When AlCl/η2-CuAl(001) (Al/Cu-terminated, b < c < a setting) (surface cell area 1.23 nm²) is calculated with rev-vdW-DF2 (remark: not checked against measurements; at best metastable in rev-vdW-DF2), the mean adsorption energy per adsorbate (negative if bound) (9.7 per nm²) is -1.90 eV.
We ran RPBE//rev-vdW-DF2 on an adlayer of tmeda on Al-terminated NiAl(100) (1.0 nm² cell, tmeda: tetramethylethylenediamine) (remark: not checked against measurements) and found that its mean adsorption energy per adsorbate (negative if bound) (1.0 per nm²) is -0.17 eV, its mean adsorption energy per adsorbate (negative if bound) (2.0 per nm²) is 0.29 eV and its mean adsorption energy per adsorbate (negative if bound) (3.0 per nm²) is 0.36 eV.
When an adlayer of dmbd on Al/Ru-terminated RuAl(110) (1.77 nm² cell, dmbd: 2,3-dimethylbutadiene) is calculated with RPBE//rev-vdW-DF2 (remark: not checked against measurements; lies above a mixture of thinner and denser layers in rev-vdW-DF2), the mean adsorption energy per adsorbate (negative if bound) (2.8 per nm²) is 0.33 eV.
We ran RPBE//rev-vdW-DF2 on an adlayer of NH3 on Al-terminated Ni2Al3(10-11) (1.21 nm² cell) (remark: not checked against measurements) and found that its mean adsorption energy per adsorbate (negative if bound) (0.8 per nm²) is -0.77 eV, its mean adsorption energy per adsorbate (negative if bound) (4.1 per nm²) is -0.55 eV, its mean adsorption energy per adsorbate (negative if bound) (5.8 per nm²) is -0.34 eV and its mean adsorption energy per adsorbate (negative if bound) (8.3 per nm²) is -0.10 eV.
When the rhodium (100) surface with adsorbed NH3 (surface cell area 1.16 nm²) is calculated with optB88-vdW//rev-vdW-DF2 (remark: at best metastable in rev-vdW-DF2; a forced packing, past saturation), the mean adsorption energy per adsorbate (negative if bound) (8.6 per nm²) is -0.46 eV.
When an adlayer of vtms on Al/Cu-terminated θ-CuAl2(101) (1.88 nm² cell, vtms: vinyltrimethylsilane, SiC5H12) is calculated with rev-vdW-DF2 (remark: not checked against measurements; the surface itself rearranges; a forced packing, past saturation), the mean adsorption energy per adsorbate (negative if bound) (3.7 per nm²) is -0.35 eV and the mean adsorption energy per adsorbate (negative if bound) (4.3 per nm²) is 0.08 eV.
We ran optB88-vdW//rev-vdW-DF2 on an adlayer of CH3 on Ir(100) (1.19 nm² cell) (remark: at best metastable in rev-vdW-DF2; a forced packing, past saturation) and found that its mean adsorption energy per adsorbate (negative if bound) (13.4 per nm²) is -1.19 eV.
We ran r2SCAN+rVV10//rev-vdW-DF2 on CO* on Si/Ti-terminated Ti5Si3(0001) (surface cell area 1.44 nm²) (remark: not checked against measurements; the surface itself rearranges; at best metastable in rev-vdW-DF2; run without spin, with rev-vdW-DF2's change with spin added) and found that its mean adsorption energy per adsorbate (negative if bound) (15.3 per nm²) is -0.95 eV.